{"compound": "free-standing (001) slab of monoclinic (P21/c) HfO2 with 6 cation layers", "system": "2×1 cell, bare, doped with 2 Al for Hf and 1 O vacancy per 53 Å² cell, dopants in the second cation layer", "method": "r2SCAN+rVV10", "remark": "not checked against measurements", "⟨ECoN⟩ of Al": 4.75, "average length of the bonds formed by aluminum [angstrom]": 1.861, "average Bader effective charge of Al [e]": 2.50, "shortest Al–Al distance [angstrom]": 3.24, "shortest Al–V_O distance [angstrom]": 2.84, "mean bond-vector change far from the dopant atoms [angstrom]": 0.02}